MgY3O in Pm-3m, No. 221; N12; bulk elastic modulus 75 GPa
RuCoNiAl3 in P4mm, No. 99; HSE03; bulk elastic modulus 192 GPa
ZrSiC2 in P6_3mc, No. 186; vdW-DF2; bulk elastic modulus 136 GPa
MgHf3N in Pm-3m; r2SCAN meta-GGA; bulk elastic modulus 148 GPa